Calculated properties

[PBEsol] GaIrTiSr (No. 216): bulk modulus B_0 = 118 GPa
[HSE03] Ga4NP2Sb (P-4m2): bulk modulus B_0 = 89 GPa
[PBEsol] W2RuIr (I4/mmm): bulk modulus B_0 = 347 GPa
[PBEsol] AuBa2P (No. 225): bulk modulus B_0 = 44 GPa
[PET-OMat-S (machine-learned potential)] Al2B2AsP3 (No. 6): bulk modulus B_0 = 104 GPa
[PBEsol] ZnAu2Y2 (No. 65): bulk modulus B_0 = 78 GPa
[PBEsol] Hf2YB6 (No. 191): bulk modulus B_0 = 230 GPa
[PBEsol] PbSnRh4Fe2 (No. 65): bulk modulus B_0 = 195 GPa
[PBEsol] CsLiMgS2 (C2/m): bulk modulus B_0 = 31 GPa
[SevenNet-l3i5 (machine-learned potential)] AlMn4C (No. 97): bulk modulus B_0 = 139 GPa
[r2SCAN] TaPtCuAl (F-43m): bulk modulus B_0 = 204 GPa
[PET-MAD-S 1.6 (machine-learned potential)] SnCdNa2Br6 (No. 146): bulk modulus B_0 = 24 GPa
[rVV10] ordered MoS0.75Se0.75Te0.5 (No. 156): bulk modulus B_0 = 46 GPa
[PBEsol] Hf2Y (No. 166): bulk modulus B_0 = 76 GPa
[vdW-DF3-opt1] As4Se3 (No. 166): bulk modulus B_0 = 51 GPa
[BEEF-vdW] Mg3HgO4 (P-6m2): bulk modulus B_0 = 99 GPa
[EAM (force field)] Ni2Fe3 (No. 12): bulk modulus B_0 = 146 GPa [experiment: Fe0.60Ni0.40 (alloy, Fm-3m): bulk modulus 129 GPa (paramagnetic-state modulus)]
[PET-OMAD-S+D3(BJ) (machine-learned potential)] Zn2MgS2Se (No. 119): bulk modulus B_0 = 69 GPa
[LDA] HfAg3NaSe4 (No. 215): bulk modulus B_0 = 42 GPa
[PBEsol] Na2AsPS4 (No. 1): bulk modulus B_0 = 19 GPa
[PBEsol] Ag2BaP4 (No. 70): bulk modulus B_0 = 44 GPa
[rVV10] ordered Hf0.5Ti0.5Te3 (No. 6): bulk modulus B_0 = 35 GPa
[PET-OMat-S (machine-learned potential)] Al2Ga2NSb3 (No. 8): bulk modulus B_0 = 57 GPa
[PBEsol] Ba4TeSeH4 (No. 65): bulk modulus B_0 = 35 GPa
[HSE06] ordered Mg0.5Zn0.5Cu2 (No. 216): bulk modulus B_0 = 94 GPa
[PBEsol] Mg4Sr (No. 87): bulk modulus B_0 = 27 GPa
[r2SCAN] Mo3C2P (No. 155): bulk modulus B_0 = 295 GPa
[r2SCAN] SnAlRu2 (No. 123): bulk modulus B_0 = 216 GPa
[HSE06] Mg2NiRh (No. 123): bulk modulus B_0 = 112 GPa
[rVV10] Ti2TaS5Se (No. 156): bulk modulus B_0 = 48 GPa
[PET-MAD-S 1.6 (machine-learned potential)] RhSrSi6 (No. 123): bulk modulus B_0 = 100 GPa
[SevenNet-0 (machine-learned potential)] RhRuMgSi (No. 216): bulk modulus B_0 = 212 GPa